| Formula | Symmetry | Case | Method | Remark | Result |
|---|---|---|---|---|---|
| ZrRhAl2 | No. 123 | gallium substituting for aluminum, 1 out of 16 | DFT (PBEsol) | - | density of states within about 0.4 eV of the Fermi energy 0.559 states/eV per atom |
| SrCu3O4 | No. 123 | neutral vacant strontium site, calculated in a cell of 32 atoms | HSE06 hybrid DFT | - | density of states within about 0.4 eV of the Fermi energy 0.117 states/eV per atom; spin polarization ratio near the Fermi energy 99.90 %; total magnetic moment per cell 10 Bohr magnetons; largest single-site spin moment (m_max) 0.757 Bohr magnetons |
| TiS | P63/mmc | Fe substituting for Ti, 1 in 18 | r2SCAN meta-GGA | doubtful: the cells may be in different spin or electronic states, so their differences needn't come from the stated change | density of states within about 0.4 eV of the Fermi energy 0.577 states/eV per atom; total magnetic moment per cell 4.417 Bohr magnetons |
| Nb5Si2P | No. 69 | neutral vacant niobium site (4-fold site), calculated in a cell of 32 atoms | BEEF-vdW | - | density of states within about 0.4 eV of the Fermi energy 0.476 states/eV per atom |
| Zr6MnSi2 | No. 189 | bismuth substituting for silicon, 25% Bi substitution | HSE06 hybrid DFT | - | density of states within about 0.4 eV of the Fermi energy 0.797 states/eV per atom |
| La9AlSn2 | No. 123 | antimony substituting for tin, 1 out of 4 | DFT (PBEsol) | - | density of states within about 0.4 eV of the Fermi energy 1.174 states/eV per atom |
| Y3Pd2Ga | No. 123 | - | HISS | - | density of states within about 0.4 eV of the Fermi energy 0.433 states/eV per atom |
| Mg2ScPd | No. 63 | tantalum substituting for scandium, 1 out of 6 | DFT (PBEsol) | - | density of states within about 0.4 eV of the Fermi energy 0.674 states/eV per atom |
| EuC2 | No. 139 | - | DFT (PBEsol) | - | density of states within about 0.4 eV of the Fermi energy 2.279 states/eV per atom; spin polarization ratio near the Fermi energy 94.31 %; largest single-site spin moment (m_max) 6.486 Bohr magnetons |
| Mg3Ge2 | No. 96 | - | r2SCAN meta-GGA | - | density of states within about 0.4 eV of the Fermi energy 0.265 states/eV per atom |
| Mg3Al13 | No. 38 | cadmium substituting for magnesium (next to 10 Al and 2 Mg), 1 out of 6 | HSE06 hybrid DFT | - | density of states within about 0.4 eV of the Fermi energy 0.310 states/eV per atom |
| Mn2Fe3Co4Ni3 | No. 8 | neutral vacant cobalt site (next to 5 Co, 4 Mn and 3 Ni), calculated in a cell of 36 atoms | SOGGA | doubtful: the cells may be in different spin or electronic states, so their differences needn't come from the stated change | density of states within about 0.4 eV of the Fermi energy 1.401 states/eV per atom; spin polarization ratio near the Fermi energy -15.55 %; total magnetic moment per cell 33.18 Bohr magnetons; largest single-site spin moment (m_max) 2.280 Bohr magnetons |
| WTiSi3C5 | P3m1 | neutral C vacancy (next to 1 Si and 3 Ti), 40-atom cell | HSE06 hybrid DFT | - | density of states within about 0.4 eV of the Fermi energy 0.236 states/eV per atom |
| Y2ScRh3 | P4/mmm | - | BEEF-vdW | - | density of states within about 0.4 eV of the Fermi energy 0.509 states/eV per atom |
| Mg12In3Bi | No. 123 | - | rev-vdW-DF2 | doubtful | density of states within about 0.4 eV of the Fermi energy 0.386 states/eV per atom |
| Co3BSn | No. 221 | - | r2SCAN meta-GGA | - | density of states within about 0.4 eV of the Fermi energy 0.767 states/eV per atom |